compound	symmetry	system	method	result
Na2Ga2GeSe6	Fdd2, No. 43	point defect V(Na)×, 44-atom simulation cell	DFT (PBEsol)	net spin magnetization integrated over the cell 1 Bohr magnetons; largest on-site spin moment 0.314 Bohr magnetons
Hf2Se3Te	P3m1, No. 156	point defect P(Te) (site 1 of 2), 1 out of 8	r2SCAN+D3(BJ)	lattice constant a 3.785 angstrom; unit-cell parameter c 25.42 angstrom; average distance from the dopant site to its 3 nearest neighbors 2.530 angstrom; lattice volume change on a per-atom basis -1.058 %